Computed values

According to DD-PBE0 + transition-state theory with r2SCAN prefactors, hydrogen interstitial (H_i) in a-In-Ga-Zn-O with In:Ga:Zn = 2:2:1 (mean across sites) (remark: a learned potential made the glass; not checked against measurements) has a log10 of the lowest-barrier hop's rate per second (charge +1, the proton moves to another O, at 100 °C) of 4.9, a log10 of the lowest-barrier hop's rate per second (charge +1, the proton moves to another O, at 250 °C) of 7.1 and a log10 of the lowest-barrier hop's rate per second (charge +1, the proton moves to another O, at 400 °C) of 8.4. According to DFT (PBEsol), the A step (close-packed, with a square microfacet) on the (111) surface of Cu (Fm-3m) (unreconstructed, one layer high, from the vicinal (112) surface with terraces 5.8 Å wide) (remark: the same calculation in r2SCAN+rVV10 missed its lab check) has a step formation energy per period of 313 meV and a step formation energy per length of 123.9 meV/Å. At the DFT-LDA level, ZrO2:Ge (12.5 cat%) in the monoclinic P21/c phase (relaxed lattice parameters and positions (zero stress), one Zr28Ge4O64 SQS, no configurational averaging) (remark: not checked against measurements; the monoclinic phase is strongly distorted) shows a shortest edge of the pseudocubic cell of 5.059 Å, a middle edge of the pseudocubic cell of 5.078 Å and a longest edge of the pseudocubic cell of 5.288 Å. At the rev-vdW-DF2 level, the band of the symmetric Si-Cl stretch of Cl bonded to Si (mixed with the Si-Si stretch of SiH bonded to two Cl and Si; one mode per cell) at the reacting site after the step SiH2Cl2(g) → SiHCl2* + H* (at the two atoms of one dimer (bare Si and bare Si)) on clean Si0.75Ge0.25(001)-2×1 (2.4 nm² supercell) (remark: the product may have lower forms) shows a mean length of the stretching bonds of 2.074 Å. According to HISS, an interstitial O2 molecule in amorphous InGaZnO4 (at a site beside a void where it rests at charge 0 as a triplet O2 molecule, with O bonded to no metal, and O bonded to no metal, Fermi level at the conduction band minimum, against O2 gas) (remark: a learned potential made the glass; not checked against measurements, and a related check on crystals missed; without dispersion; one site in one model) has a formation energy (charge 0) of 1.12 eV, a formation energy (charge -1) of -0.49 eV and a formation energy (charge -2) of -1.14 eV. According to a collision-limit estimate on ωB97M-V//PBE0-D3(BJ), the gas-phase reaction SbCl2(NHtBu) → SbCl2 + NHtBu (remark: not checked against measurements) has a log10 of an upper bound on the high-pressure rate constant in s⁻¹ (200 °C) of -9.2, a log10 of an upper bound on the high-pressure rate constant in s⁻¹ (300 °C) of -4.1 and a log10 of an upper bound on the high-pressure rate constant in s⁻¹ (400 °C) of -0.5. According to a mean-field microkinetic model on optB88-vdW//rev-vdW-DF2 (worse than guessing on published processes), thermal ALD of RuSi on Ru/Si-terminated CsCl-type RuSi(110) from [RuCl2(CO)3]2, then SiH4, then H2 (doses: 10 Pa for 2 s then 100 Pa for 10 s then 100 Pa for 10 s, with 5 s purges) (remark: this model missed its lab check; growth from the precursor alone may be false; the model has no sink for the precursor's carbon, so any that stays limits growth; some by-products' volatility is assumed; self-limited growth, off the film's composition, with solid SiO2 favoured) has a net Ru growth per cycle (100 °C) of 1.6 atoms/nm² and a net Si growth per cycle (100 °C) of 2.4 atoms/nm². At the r2SCAN+rVV10//rev-vdW-DF2 level, an adlayer of Cp on Si-terminated Mo3Si(110) (2.03 nm² cell) (remark: not checked against measurements) shows a mean formation energy per adsorbate (0.5 per nm², against CH4(g) and H2(g)) of 5.88 eV, a mean formation energy per adsorbate (1.5 per nm², against CH4(g) and H2(g)) of 5.92 eV, a mean formation energy per adsorbate (2.0 per nm², against CH4(g) and H2(g)) of 5.93 eV, a mean formation energy per adsorbate (2.5 per nm², against CH4(g) and H2(g)) of 5.96 eV, a mean formation energy per adsorbate (3.0 per nm², against CH4(g) and H2(g)) of 6.04 eV and a mean formation energy per adsorbate (3.4 per nm², against CH4(g) and H2(g)) of 6.12 eV.